DFT results

At the PBEsol ΔSCF on HSE06 geometries level, an O atom (bonded to 1 Al at 1.82 Å and 2 Hf at 2.07 to 2.17 Å; 1.6 Å from the defect's centre; 1.3 Å into the amorphous HfO2 from the interface) at an O vacancy (charge +1; spin moment 1 μB; 1.7 Å into the amorphous HfO2 from the interface) in a stack of amorphous HfO2 on amorphous Al2O3 (remark: atoms' shifts narrowly missed their lab check; one small model of the interface; includes a wider rearrangement of the stack; the carrier is trapped on other atoms nearby) shows an O 1s initial-state shift with respect to the average binding energy in the interior of the amorphous HfO<sub>2</sub> without the defect of 0.15 eV and a final-state contribution to the O 1s core-level shift relative to the mean line inside defect-free amorphous HfO<sub>2</sub> of 0.21 eV.
At the r2SCAN level, the Σ21 (4-21)[11-2] symmetric tilt grain boundary in bcc Mo (remark: not checked against measurements) shows a W<sub>sep</sub> of 4.47 J/m2.
According to r2SCAN, an O atom (bonded to 3 Ga at 1.87 to 1.89 Å) in amorphous Ga<sub>2</sub>O<sub>3</sub> (non-defective cell, melt-quench realization 3) (remark: such values missed their lab check; a learned potential made the glass) has a ¹⁷O quadrupole coupling constant (C_Q) of 6.14 MHz and a η (EFG) of 0.07.
At the LAK ΔSCF on r²SCAN geometries level, a Ga atom (neighbours O at 1.84, 1.88, 1.94, 1.99 and 2.08 Å; nearest metal Ga at 2.84 Å) in amorphous In-Ga-Zn-O (In:Ga:Zn = 1:3:2) (non-defective cell, melt-quench realization 3) (remark: not checked against measurements; a learned potential made the glass) shows a Ga 2p XPS binding energy shift vs. the mean over Ga atoms in the defect-free film of 0.16 eV.
According to HSE06 (relaxed in HSE06), an interstitial O2 molecule in amorphous Ga-Zn oxide (Ga:Zn = 5:1) (at a site beside a void where it rests at charge 0 as a triplet O2 molecule, with O bonded to Zn at 2.46 Å, and O bonded to no metal) (remark: a learned potential made the glass; not checked against measurements, and a related check on crystals missed; one site in one model) has an effective electron–electron correlation energy U of 0.14 eV.
At the r2SCAN level, an O dangling bond (backed by one Si) near the interface of SiO2 on the polar faces of 4H-SiC (3.3 Å into the amorphous SiO2 from interface 1, the Si face, (0001), of 4H-SiC against SiO2, total charge 0, reaction: O-H + H′2 → O-H′ + HH′) (remark: one path at one site in one model; the same calculation in HSE06 missed its lab check) shows an initial state (IS) energy with the noninteracting neutral passivated defect and H<sub>2</sub> gas molecule as the reference of 0.10 eV, a transition-state energy E<sub>TS</sub> referenced to the isolated neutral passivated dangling bond and H<sub>2</sub>(g) of 3.18 eV and an energy of the final configuration relative to an isolated uncharged passivated centre and one H<sub>2</sub> molecule in vacuum of 0.06 eV.
At the HSE06-D3(BJ)//r²SCAN+rVV10 level, the etch step (*O)3ZrF + HF(g) → (*O)2ZrF2···*OH (HF adding across the Zr-O back bond; Zr in place of the reacting Si atom) on α-cristobalite SiO2(101) with 4.9 single silanols per nm² (1.63 nm² cell) (remark: r2SCAN+rVV10 missed its lab check on barriers; a lower path may exist) shows a ΔE‡ measured from the separated reactants of -0.37 eV and a reverse barrier height of 0.41 eV.
According to r²SCAN+rVV10, SiMe3(NEt2) adsorbed on bare Ru(0001) (molecularly adsorbed at 0.99 per nm²) has an energy cost of deforming the surface to its adsorbed geometry of 0.10 eV, an E<sub>def</sub>(adsorbate) of 0.43 eV, a ΔE<sub>int</sub> of the deformed adsorbate and slab of -1.86 eV and a non-local van der Waals contribution to the adsorption energy of -0.95 eV.
At the ωB97M-V/SMD//B3LYP-D4 level, the second transition state in the aqueous oxidation of the Si-Si bond of Si(OH)2F-SiH3 (a cluster model of silicon) by H2O2 (3 further explicit waters, etchant at 1 mol/L, multistep oxidation; at this point: Si-O forms, Si-Si breaks, O-O breaks and H transfer) shows a Si-Si WBO (bond to leaving group) of 0.65, a partial charge on the central Si from IAO population analysis of 1.67 e and an IAO charge q(Si) of the leaving atom of 0.32 e.
According to r²SCAN+rVV10, regular Zn-O bonding site near the all-amorphous interface of HfO<sub>2</sub> on InGaZn<sub>4</sub>O<sub>7</sub> (0.2 Å into the amorphous HfO2 from interface 1, total charge 0, reaction: among the atoms of Zn-O + HF, a step that breaks Zn-O, Zn-O, Hf-O, Hf-F, Hf-O, Hf-O, Hf-F, Hf-O and O-H and forms Ga-O, Hf-O, Hf-O, Hf-O, Hf-F, Hf-F and O-H) (remark: one path at one site in one model; a more direct path may be much lower; not checked against measurements) has a barrier for the forward reaction of 1.64 eV and a reverse reaction barrier of 1.23 eV.
According to PBEsol on r²SCAN+rVV10 geometries, a freestanding rutile-type GeO<sub>2</sub> (P42/mnm) nanosheet with (110) faces and a thickness of 4 cation layers ((2×1) surface cell, 2 × (O → NH) substitution per face per 36 Å²) (remark: not checked against measurements; sensitive to the arrangement of H) has an unsigned vacuum potential jump ΔV<sub>vac</sub> between opposite faces of 0.01 eV.
According to a mean-field microkinetic model on rev-vdW-DF2 (worse than guessing on published processes), thermal ALD of CoSi2 on Si-terminated CoSi2(111) from Co2(CO)8, then SiHCl3, then H2 (doses: 10 Pa for 2 s then 100 Pa for 10 s then 100 Pa for 10 s, with 5 s purges) (remark: this model missed its lab check; growth from the precursor alone may be false; the model has no sink for the precursor's carbon, so any that stays limits growth; self-limited growth, with solid SiO2 favoured) has a net per-cycle Co growth at 300 °C of 0.77 atoms/nm² and a net per-cycle Si growth at 300 °C of 1.3 atoms/nm².
According to r²SCAN+rVV10, NH<sub>3</sub> at the mono-Cl-terminated Ge(111) surface, one Cl per topmost Ge (molecularly adsorbed at 0.80 per nm²) has an energy cost of deforming the surface to its adsorbed geometry of 0.00 eV, an E<sub>def</sub>(adsorbate) of 0.00 eV, a ΔE<sub>int</sub> of the deformed adsorbate and slab of -0.14 eV, a non-local van der Waals contribution to the adsorption energy of -0.07 eV, an adsorption-induced change in zero-point energy of 0.03 eV and a maximum harmonic frequency of the adsorbate of 3589 cm⁻¹.
According to PBEsol, the close-packed A-step edge (square microfacet) on the (111) face of cubic Al in Fm-3m, no. 225 (vicinal model: unreconstructed (223), single-height steps, terrace width = 11.5 Å) (remark: such dipoles came out smaller than the few measured ones) has a step dipole per period along the edge (positive values lower the work function) of -0.062 D.
According to r2SCAN, an In atom (bonded to 6 O; 2.68 Å from the defect) at interstitial H (charge +1; as a hydroxyl; nearest metals Zn at 2.2 Å, Zn at 2.4 Å, Zn at 2.5 Å, In at 2.6 Å and In at 2.7 Å) in amorphous oxide of In and Zn in the atomic ratio 1:1 (remark: such values missed their lab check, which had only other elements; a learned potential made the glass; includes a lasting rearrangement of the glass; the sign means little, as η is near 1) has a ¹¹⁵In C_Q of -130 MHz and a η (EFG) of 0.95.
At the r²SCAN+rVV10//rev-vdW-DF2 level, PH* + * → H* + P* on Si-terminated tetragonal MoSi<sub>2</sub>(112), with * a surface site (remark: the same calculation in rev-vdW-DF2 missed its lab check; the surface itself rearranges; the barrier may be too low, as DFT didn't follow the whole path) shows a forward barrier E<sub>a</sub>,fwd, referenced to the adsorbed reactant of 0.18 eV.
According to ωB97X-D3(BJ), the gas-phase conversion of AlF<sub>3</sub> to Al(HCOO)F<sub>2</sub> via protonolysis by HCOOH with release of HF has a d(Al–O) of the new bond in the first product of 1.89 Å, a Mayer bond order of the new Al-O bond in the first product of 1.31, a Hirshfeld atomic charge of aluminum in product 1 of 0.70 e, a newly formed H–F bond distance in product 2 of 0.93 Å and a Mayer bond index for the H-F bond formed in the second product of 0.97.
At the ωB97M-V//ωB97X-D3(BJ) level, gaseous MnH(CO)4⁻ (anion of: tetracarbonylhydridomanganese) shows a GS spin multiplicity of 2.
At the CCSD(T)//ωB97X-D3(BJ) level, the gas-phase dissociative ionization e⁻ + BEt2Cl → BEtCl + C2H5⁺ + 2 e⁻ (remark: not checked against measurements) shows a thermochemical threshold at 0 K of 12.42 eV.
According to ωB97M-V//ωB97X-D3(BJ), the gas-phase electron-impact dissociative ionization CN + e⁻ → N⁺ + C + 2e⁻ (parent molecule: cyano radical) (remark: not checked against measurements) has a thermochemical threshold at 0 K of 21.99 eV.
At the transition-state theory on RPBE//r²SCAN+rVV10 level, the etch step HF(g) → F (on 1 Al) + H (on 1 Al and 2 Ni) (HF breaking its H-F bond) on pristine NiAl(110) surface (simulation cell with a 0.92 nm² cross-section parallel to the surface) (remark: not checked against measurements) shows a log10 of the gas-surface reaction rate per open site in s⁻¹ at 1 Torr and 600 °C, gas phase as the initial state of 2.6.
At the LAK on r²SCAN geometries level, an In atom (bonded to 6 O at 2.09 to 2.55 Å) in amorphous InGaZnO4 (cooled at 3 K/ps) (defect-free, quenched sample 7) (remark: such values missed their lab check, which had only other elements; a learned potential made the glass) shows a ¹¹⁵In C_Q of 266 MHz.
At the r²SCAN ΔSCF level, an O–N defect pair (O<sub>i</sub>–N<sub>Si</sub>) in diamond cubic Si in Fd-3m, no. 227 (charge +1, atom: N with 4 Si at 1.93 to 2.08 Å, part of the defect) (remark: such values missed their lab check; one k-point can split like atoms by about 0.3 eV; less sure, as charge may have moved towards the hole) shows a ΔE<sub>B</sub>(N 1s) relative to N_Si (q = -1) of 2.08 eV and a final-state component of the N 1s CLS (vs. N_Si with q = -1) of -0.24 eV.
At the transition-state theory on ωB97M-V//r²SCAN+rVV10 level, tricarbonyl(trimethylenemethane)ruthenium adsorbed on amorphous Si3N4 with 4.3 NH2 and 4.3 NH per nm² (1.16 nm² cell) (remark: not checked against measurements; one patch of a glass that a learned potential made; the slab has a lower form) shows an Arrhenius E<sub>a</sub> for molecular desorption at 250 °C of 0.61 eV, a log10 of the first-order rate constant for molecular desorption in s⁻¹ at 150 °C of 9.8, a log10 of the first-order rate constant for molecular desorption in s⁻¹ at 250 °C of 11.2, a log10 of the first-order rate constant for molecular desorption in s⁻¹ at 350 °C of 12.1 and a log10 of the first-order rate constant for molecular desorption in s⁻¹ at 450 °C of 12.8.